Task: estimate the HSE06 result for a H dopant on an O site in melt-quenched amorphous Sr20Ti20O60 (remark: this method missed its lab check; a learned potential made the glass; only 2 of 6 sites gave a value).
Answer: site-to-site standard deviation of the vertical transition level (+1 → 0) relative to the valence band maximum 0.02 eV

Q: What does r2SCAN+rVV10 give for melt-quenched amorphous Sn15Si46Te39 (remark: a learned potential made the glass)?
A: The harmonic c_V at 500 K is 0.298 J/(g K) and the harmonic c_V at 600 K is 0.301 J/(g K).

Q: What does r2SCAN+rVV10 give for melt-quenched amorphous Hf0.76Si0.17Al0.07O0.786N0.786 (remark: a learned potential made the glass)?
A: The harmonic c_V at 500 K is 0.335 J/(g K) and the harmonic c_V at 600 K is 0.349 J/(g K).

Task: estimate the r2SCAN+rVV10 result for amorphous Si88H12 at 2.099 g/cm³ (remark: a learned potential made the glass).
Answer: harmonic c_V at 500 K 0.883 J/(g K) and harmonic c_V at 600 K 0.910 J/(g K)